Computed values

Calculations on AlCo10B3 (space group Fm-3m, No. 225) with r²SCAN yield a G of 82.4 GPa, a Young's modulus (Y) of 220 GPa, a Poisson's ratio of 0.34, a density ρ of 7.79 g/cm³, a bulk modulus of 223 GPa and a universal elastic anisotropy (AU) of 0.31.
Calculations on In5Ir6Mn (space group Cmmm, No. 65) with r²SCAN yield a nearest-neighbour Ir–In distance of 2.73 Å and a nearest-neighbour Mn–Ir distance of 2.74 Å.
Calculations on Sc3Bi2As (space group Fddd) with r²SCAN+rVV10 yield a formation enthalpy of -1.08 eV per atom.
With r²SCAN, we obtain for AlFe4Y4 (space group C2/m, No. 12) (remark: metallic, and in good metals electrons carry most of the heat) a bulk/shear modulus ratio of 2.19, a longitudinal acoustic velocity of 4.51 km s⁻¹, a transverse sound velocity of 2.40 km s⁻¹, an average sound speed v_avg of 2.68 km s⁻¹, a Debye temperature TD of 290 K and a minimum lattice contribution to the thermal conductivity of 0.68 W m-1 K-1.
Calculations on Ga2Mg2Ca2Sr (space group R-3m, No. 166) with r²SCAN yield a gallium electric field gradient (Vzz) of 2.61 ×10²¹ V/m², a Ga-site field-gradient asymmetry parameter of 0.00, a magnitude of e²qQ/h at the Ga site of 10.8 MHz and a frequency of the uppermost Ga NQR line of 5.41 MHz.
With r²SCAN, we obtain for Ti2Sc2N3 (space group C2/m, No. 12) a L* of 74, an a* of -5, a yellowness (b*) of 5 and a CIELAB chroma of 7.
With r²SCAN, we obtain for Tm5Si3C (space group P63/mcm, No. 193) an ε″ (interband, 0.5 eV) of 29, an ε″ (interband, 0.75 eV) of 17, an ε″ (interband, 1 eV) of 23, an ε″ (interband, 1.25 eV) of 29, an ε″ (interband, 1.5 eV) of 17 and an ε″ (interband, 2 eV) of 14.
With r²SCAN+rVV10, we obtain for FeMnNiTe3 (space group P21/m, No. 11) a Ni-projected spin moment magnitude from a calculation with spin-orbit coupling of 0.38 μB, a Mn-projected spin moment magnitude from a calculation with spin-orbit coupling of 3.90 μB and a Fe-projected spin moment magnitude from a calculation with spin-orbit coupling of 3.06 μB.
Calculations on Au2Cu3Sr (space group P6/mmm, No. 191) with r²SCAN yield a calculated energy gap of 0.00 eV.
Calculations on K2LiNbO4 (space group P21/c) with r²SCAN yield a mean atoms-in-molecules (AIM) charge on K of 0.84 e, a mean atoms-in-molecules (AIM) charge on Li of 0.90 e, a mean atoms-in-molecules (AIM) charge on Nb of 2.63 e and a mean atoms-in-molecules (AIM) charge on O of -1.30 e.
Calculations on Mo5KO13 (space group P21, No. 4) with r²SCAN+U yield a mean atoms-in-molecules (AIM) basin volume for K of 20.4 Å3, a mean atoms-in-molecules (AIM) basin volume for Mo of 9.6 Å3 and a mean atoms-in-molecules (AIM) basin volume for O of 13.7 Å3.
With r²SCAN, we obtain for Cu3AsO4 (space group P-43m) a formation enthalpy of -0.72 eV per atom.
With r²SCAN+U+rVV10 shifted to the HSE06 gap, we obtain for CrPbCs2Br6 (space group I4/mmm, No. 139) a zero-frequency electronic refractive index of 2.02, an electronic part of the relative permittivity (εel) of 4.09, a refractive index n (λ = 589 nm) of 2.22, an optical anisotropy Δn in the long-wavelength limit of 0.129, a birefringence at a wavelength of 589 nm of 0.316 and an E_onset (direct absorption, α = 1/μm) of 1.55 eV.
Calculations on TlMnO3 (space group C2/c) with HSE yield a largest sphere-integrated Mn moment magnitude of 3.34 μB.
With r²SCAN, we obtain for Ti3BO (space group Cmcm, No. 63) an absorption cross section per particle volume (C_abs/V) for a small sphere immersed in water, 400 to 700 nm of 14 μm²/μm³ and an absorption cross section per particle volume (C_abs/V) for a small sphere immersed in water, 700 to 1350 nm of 5.8 μm²/μm³.
With HSE, we obtain for MnTlF6 (space group P-1, No. 2) a largest sphere-integrated Mn moment magnitude of 3.30 μB.
With r²SCAN, we obtain for CoNi3Si2 (space group Ibam) an optical dielectric constant (real part, 633 nm) of 1.9 and an imaginary permittivity ε″ at 633 nm of 24.
With r²SCAN, we obtain for IrCsO4 (space group C2/c, No. 15) an electron DOS mass mde of 16 mₑ, a Nc at 300 K of 1.7e+21 cm⁻³, an energy offset of the second conduction band from the first of 0.00 eV, a hole mass of 2.2 mₑ, a DOS effective mass m*_DOS (holes) of 11 mₑ and a valence-band effective DOS at 300 K of 9.3e+20 cm⁻³.
Calculations on AlTaPd2 (space group P4/mmm, No. 123) with r²SCAN yield an optical dielectric constant (real part, 633 nm) of -6.7 and an imaginary permittivity ε″ at 633 nm of 13.
With r²SCAN, we obtain for Ti2Co3Ge (space group P63/mmc) an optical dielectric constant (real part, 633 nm) of 1.4 and an imaginary permittivity ε″ at 633 nm of 26.
With r²SCAN, we obtain for Sc8SiTe3 (space group Pm, No. 6) a volume per atom of 23.1 A^3/atom.
Calculations on Pt8Ca3Sr (space group R3m, No. 160) with r²SCAN yield a shortest Pt–Pt bond length of 2.70 Å, a nearest-neighbour Ca–Pt distance of 3.14 Å and a nearest-neighbour Sr–Pt distance of 3.19 Å.
With r²SCAN, we obtain for CuPt4La2As3 (space group P-4m2, No. 115) a magnitude of e²qQ/h at the Cu site of 13.0 MHz and a frequency of the uppermost Cu NQR line of 6.48 MHz.
With r²SCAN, we obtain for Zr3MoAl8 (space group R3m) a zirconium 4d occupation number per atom of 3.2, a Zr 4d-band center vs. EF (occupied states) of -2.08 eV, a molybdenum 4d occupation number per atom of 5.5, a Mo 4d-band center vs. EF (occupied states) of -2.05 eV, an aluminum 3p occupation number per atom of 2.3 and an Al 3p-band center vs. EF (occupied states) of -4.18 eV.
Calculations on In2Mg2S5 (space group P-3m1, No. 164) with r²SCAN+rVV10 yield a splitting of the top two valence bands of 0.00 eV.
Calculations on GaAuBa (space group P213, No. 198) with r²SCAN yield a volume per atom of 28.2 A^3/atom.
With r²SCAN, we obtain for SrCa2 (space group P4/nmm) a volume per atom of 47.4 A^3/atom.
With r²SCAN+rVV10, we obtain for Zr4CuTe8 (space group F-43m, No. 216) a reflectivity for light of wavelength 450 nm of 25 %, a reflectivity for light of wavelength 550 nm of 32 %, a reflectivity for light of wavelength 633 nm of 39 % and a reflectivity for light of wavelength 650 nm of 42 %.
Calculations on C6H4Cl2CuN2 (space group P21/c) with HSE yield a calculated min. direct gap of 3.10 eV.
Calculations on Ca5Pt2Ag (space group I4/mcm) with r²SCAN yield a volume per atom of 27.0 A^3/atom.
With r²SCAN, we obtain for PdCu5Au4 (space group P4/mmm) a bare Drude plasma energy of 7.29 eV, a smallest principal value of unscreened ħω_p of 7.16 eV, a plasmonic figure of merit −ε′/ε″ at 633 nm of 1.1, a solar absorptance of an opaque sample of 25 %, a light transmittance τv of a 10 nm layer of 37 % and a spectral width of the indefinite-permittivity range of 0.00 eV.
Calculations on ZrLa2Se5 (space group Pnma, No. 62) with r²SCAN+rVV10 yield an elastic stiffness C11 of 92.5 GPa, an elastic stiffness C12 of 64.6 GPa, an elastic stiffness C13 of 34.1 GPa, an elastic stiffness C22 of 139 GPa, an elastic stiffness C23 of 63.5 GPa and an elastic stiffness C33 of 116 GPa.